{"compound": "Ag2Cu2Al", "space_group": "I4mm", "system": "(110) slab, 8.4 Å film", "method": "r2SCAN", "remark": "doubtful: it includes the strain energy of another functional's geometry", "surface energy σ [J/m2]": 1.19}
{"compound": "Al2Cu", "space_group": "P-3m1", "system": "(11-20) slab, 7.1 Å film", "method": "PBEsol", "surface energy σ [J/m2]": 1.27}